According to HSE, a neutral Hf-on-Zr antisite in HfZrNb2N4 (space group P-6m2) (32-atom cell) has a N(E) within ~0.4 eV of EF of 0.299 states/eV per atom.

According to r2SCAN+D3(BJ)-ATM, V substituting for Pt in PtIn2 (space group Fm-3m) (1 in 8) has a N(E) within ~0.4 eV of EF of 0.415 states/eV per atom, a spin polarization near the Fermi level of -0.72 %, a net magnetic moment of the simulation cell (spin only) of 2.752 μ_B and a maximum site-projected spin moment of 2.596 μ_B.